Calculated properties

[HSE] Mg₃ZnN₂F₂ [Imm2]: computed electronic band gap = 2.86 eV
[HSE] GdY₁₇Ga₆O₃₆ [P1]: computed electronic band gap = 5.43 eV
[r²SCAN+U] CrGeSbO₆ [P4₂nm]: computed electronic band gap = 2.46 eV
[r²SCAN] LaPrF6 [P321] (remark: 4f levels left out): computed electronic band gap = 7.12 eV